formula & case & functional & remark & lowest zone-center optical phonon (39-atom cell, no LO-TO splitting) [cm-1] & highest zone-center optical phonon (39-atom cell, no LO-TO splitting) [cm-1] \\
\hline
perovskite-phase CaTiO$_3$ with 2 bismuth substituted for calcium and 1 calcium vacancy for every 8 formula units & lowest arrangement found, stress-free, space group Pm & DFT-PBEsol & not checked against measurements & 57 & 805 \\